Calculated properties

Within r²SCAN, Li2YGaTe4 in I-4, tetragonal is found to have a computed minimum direct band gap of 2.030 eV. Cs2SnSe3 in Cmcm was studied in DD-r2SCANH, where its computed minimum direct band gap equals 2.202 eV. Within HSE, BeS2 in Pa-3, cubic is found to have a computed minimum direct band gap of 2.615 eV. Cs2AgRhCl6 in P-3m1, trigonal ((10-10) biaxial strain, ε∥ = +2%, ε⊥ = 0) was studied in r²SCAN, where its computed minimum direct band gap equals 1.797 eV.